First-principles data

formula; space group; method; result
Eu₆O₁₂Ru; No. 148; r²SCAN; "field gradient Vzz (Ru) 4.47 ×10²¹ V/m²; field gradient's asymmetry (Ru) 0.00; quadrupole coupling size (Ru) 49.7 MHz; highest NQR line (Ru) 14.9 MHz"
CdF₈HfLi₂; No. 82; r²SCAN; "field gradient Vzz (Cd) -0.57 ×10²¹ V/m²; field gradient's asymmetry (Cd) 0.00; field gradient Vzz (Hf) -3.66 ×10²¹ V/m²; field gradient's asymmetry (Hf) 0.00; quadrupole coupling size (Hf) 298 MHz; highest NQR line (Hf) 63.8 MHz"